Computed values

zinc orthogermanate (space group I-42d) by DD-PBE0 -> median optical transition energy 12.82 eV
Pb2Sn2SeTe3 (space group Cm) by GGA-PBEsol -> median optical transition energy 1.652 eV
LuScInF7 (space group Immm) by r²SCAN -> median optical transition energy 9.258 eV, Sc2InF7–Lu2InF7 mixing energy (Cmmm endmembers as reference) 1.141 meV/atom
NaTiIrSn (space group F-43m) by GGA-PBEsol -> median optical transition energy 2.643 eV